Calculated properties

r2SCAN+rVV10 gives a surface Si atom (bonded to H and 3 O; 1.3 Å below the adsorbate-free surface's top heavy atom) beside reacted SiHCl3 (split into Cl3Si (on O) and H (on Si)) on dried amorphous SiO2, with strained, exposed Si and 1.4 free OH per nm² (coverage 0.69 per nm²) (remark: one small patch, and a learned potential made the glass; the surface is metastable, as it has a lower form; other products may be lower) an interatomic distance between bonded Si and H atoms of 1.46 Å, a minimum bond distance r_min(Si–O) of 1.63 Å and a maximum Si–O bond length of 1.65 Å. r2SCAN+rVV10 predicts that a surface Si atom (bonded to H and 3 Si; 0.3 Å below the adsorbate-free surface's top heavy atom) beside reacted EtSH (split into C2H5S (on Si) and H (on Si)) on p(2×2) asymmetric-dimer reconstruction of clean Si(100) (at a coverage of 0.85/nm²) (remark: other products may be lower) has an interatomic distance between bonded Si and H atoms of 1.49 Å, a min. Si-Si bond distance of 2.36 Å and a longest Si–Si bond length of 2.41 Å. r2SCAN+rVV10 predicts that a Si atom (in SiH; bonded to H, and to 3 O of the surface) of reacted SiH2I2 (split into SiH (on O), H (on Al) and 2 × I (on Al)) on clean (0001) face of Al2O3 in the alpha phase (at a coverage of 0.73/nm²) (remark: other products may be lower) has an interatomic distance between bonded Si and H atoms of 1.46 Å, a d_min(Si_ads–O_surf) of 1.64 Å, a maximum Si–O bond distance to the substrate of 1.65 Å and a height above the topmost non-hydrogen atom of the adsorbate-free surface of 0.8 Å.